With PBEsol on r2SCAN geometries, we obtain for amorphous Ga₂O₃ with one added Ir atom (charge state q = -1, electron chemical potential at midgap, average over the cells' most stable sites) (remark: not checked against measurements; a learned potential made the glass; charge or spin leaves the guest in some cells; this method may prefer other sites) a dissolution energy relative to bulk Ir of 3.83 eV and a dissolution energy with respect to a free Ir atom of -4.55 eV.
With HSE06, we obtain for the zirconium-lutetium pair (Zr_Hf–Lu_Hf) in monoclinic hafnium oxide (charge +1, spin 1, about C1 symmetry, nucleus: Zr with 7 O at 2.07 to 2.18 Å, part of the defect, 3.69 Å from the atom with the most spin) a ⁹¹Zr nuclear quadrupole coupling constant (NQCC) of -36.4 MHz, an EFG asymmetry (Vxx − Vyy)/Vzz of 0.48, a spin-up minus spin-down electron count in the atom's Voronoi cell of -0.022 electrons, a site-projected net spin of s character (PAW sphere) of -0.003 electrons, a Np↑ − Np↓ in the atom's PAW sphere of -0.001 electrons and an integrated d spin density inside the atomic PAW sphere of -0.016 electrons.
With rev-vdW-DF2, we obtain for the reaction HfNI3* + H* → HfNI2* + HI* on Hf/N-terminated HfN(100) (remark: this method missed its lab check; freeing the products takes more than this barrier; a much lower path may exist; the path's real top is probably higher; only an estimate, as no saddle converged; a reactant or product has no intact minimum) an energy barrier measured from the isolated adsorbed reactants of 2.43 eV.
Calculations on an O atom (neighbours Ga at 1.81 Å (which has 4 O), In at 2.14 Å (5 O), In at 2.17 Å (4 O); 3.38 Å from the defect) at an O vacancy (charge 0; the missing O was bonded to 3 In; nearest metals In at 1.8 Å, In at 2.0 Å, In at 2.5 Å, Zn at 3.4 Å and Ga at 3.5 Å) in non-crystalline In–Ga–Zn oxide with [In]:[Ga]:[Zn] = 2:3:1 (1 eV broadening, energies calibrated against the measured ZnO peak) with r2SCAN with a full core hole (remark: not checked against measurements; a learned potential made the glass) yield an O K-edge XANES peak height (absolute cross section, peak 1 of 3) of 0.88 Mb, an O K-edge XAS peak cross-section (peak 2 of 3) of 0.96 Mb and an oxygen K-edge X-ray absorption cross section at peak 3 of 3 of 0.52 Mb.
Calculations on W diffusion in bulk Ir with r2SCAN (remark: this method missed its lab check) yield a Q (formation + migration) of 4.87 eV.
Calculations on the aqueous equilibrium [Cu(CH2N5)2(H2O)3] ⇌ [Cu(CH2N5)2(OH)(H2O)2]⁻ + H⁺ (ligand, in any protonation state: 5-aminotetrazolate) with ωB97M-V/SMD//B3LYP-D4 with no outer waters and a literature proton hydration energy (remark: this method missed its lab check; the method's mean absolute error on like measurements is 4.1 log units) yield a negative base-10 logarithm of the acid dissociation constant at 25 °C of 7.3 and a standard Gibbs free energy change for the reaction at 25 °C of 41.5 kJ mol⁻¹.
With r2SCAN+rVV10, we obtain for the reaction N-SiH2Cl* + NH3 + NH3 → N-SiH2(NH2)* + NH3·HCl (co-reactant's ligand exchange; following N-H* + SiH2Cl2 → N-SiH2Cl* + HCl; the grafted Si is bonded to one NH of the surface) on β-Si3N4(0001) with 6.0 NH2 and 6.0 NH per nm² (1.50 nm² cell) a ZPE correction to the activation barrier, relative to the adsorbed state of 0.01 eV, a zero-point energy correction to the transition-state energy relative to the separated reactants of 0.17 eV and a zero-point correction to the co-adsorption energy of both molecules before reaction of 0.16 eV.
With TASK, we obtain for an S vacancy with added Cl near the interface of amorphous SiO2 on monolayer MoS2 (1.5 Å into the monolayer MoS2 from interface 1) (remark: one site in one model; the same calculation in HSE06 missed its lab check) a (+1/0) charge transition level above the VBM of monolayer MoS₂ of 1.32 eV.
With ωB97X-D3(BJ), we obtain for the ligand redistribution SnCl₂(g) + SiH₂Cl₂(g) → SnHCl(g) + SiHCl₃(g) a d(Sn–H) of the new bond in the first product of 1.77 Å, a Sn-H Mayer BO (bond formed, product 1) of 0.96, a q_Hirshfeld(Sn) in product 1 of 0.39 e, an interatomic distance R(Si-Cl) of the newly created bond in the second product of 2.03 Å, a Mayer's bond order for the new silicon-chlorine bond in the second-listed product of 1.22 and a charge on the silicon centre in the second product by Hirshfeld partitioning of 0.35 e.
Calculations on diamond(100)-(2×1), with one H on each dimer atom, after adsorbing 1.0 O per nm² (periodic surface cell, 1.01 nm² in area) with r2SCAN+rVV10 (remark: a rebuilt layer, which a real surface needn't reach; this method missed its lab check on level shifts) yield a HOMO level of the slab's upper half relative to vacuum of -4.65 eV and an E_CBM − E_vac for the slab's top half of -0.47 eV.
With HSE06, we obtain for B on N's site next to Si on B's site in h-BN (P63/mmc) (at the measured lattice, charge 0, spin 1/2, about Cs symmetry, nucleus: Si with 2 N at 1.66 Å and 1 B at 1.76 Å, part of the defect, 1.76 Å from the atom with the most spin) (remark: the isotropic part lacks core polarization) a ²⁹Si HFC Axx (principal value of smallest magnitude) of 5.91 MHz, a ²⁹Si A-tensor principal component of second-largest magnitude of 10.5 MHz and a ²⁹Si A-tensor eigenvalue of greatest magnitude of -49.9 MHz.
With optB88-vdW//rev-vdW-DF2, we obtain for the reaction CH2OH* → CHOH* + H* on Si-terminated HfSi(210) (axes b < c < a) (remark: not checked against measurements) a reaction energy for separately adsorbed reactants and products of 0.00 eV.
With HSE06, we obtain for the zinc interstitial in alpha-beryllium oxide (at the lowest point of the migration energy curve) (remark: not checked against measurements) a relaxation volume ΔV_rel of the +2 charge state, Fermi energy at the valence band edge of 16.1 Å3 and a defect relaxation volume in charge state +2 at EF = E_CBM of 32.1 Å3.
With HSE06 on r2SCAN geometries, we obtain for a Zn atom (with a share of the trapped electrons; neighbours O at 1.94 and 1.98 Å; nearest metal Zn at 2.43 Å; 3.74 Å from the defect) at an O vacancy holding one H (charge -1; as H on metal; the missing O was bonded to 2 Ga and 2 Zn; nearest metals Ga at 1.8 Å, Zn at 2.2 Å, Ga at 2.4 Å, Zn at 3.3 Å and Ga at 3.6 Å) in non-crystalline In–Ga–Zn oxide with [In]:[Ga]:[Zn] = 1:3:2 (remark: such values missed their lab check; a learned potential made the glass; metals trap two of the electrons, and in HSE06 such forms are almost never as stable as charge +1) a C_Q (e²qQ/h) of ⁶⁷Zn of 44.7 MHz and an electric-field-gradient (EFG) asymmetry η of 0.31.
With HSE06, we obtain for Al on Se's site in free-standing monolayer InSe (remark: such sites, shapes and spins missed their lab check) a spin magnetic moment per supercell, charge state +2 of 1 μ_B, a nearest-neighbour Al–Se distance in charge state +2 of 2.45 Å, a Bader charge of Al for the defect in charge state +2 of 0.92 e, a spin magnetic moment per supercell, charge state +1 of 2 μ_B, a nearest-neighbour Al–Se distance in charge state +1 of 2.47 Å and a Bader charge of Al for the defect in charge state +1 of 1.07 e.
Calculations on a free-standing [101̄0] nanowire (d = 0.77 nm) of rhenium (P6₃/mmc) (15 atoms per unit cell) with PBEsol on rescaled r2SCAN geometries yield a g(EF), electronic density of states per atom at the Fermi level of 1.00 states/(eV atom).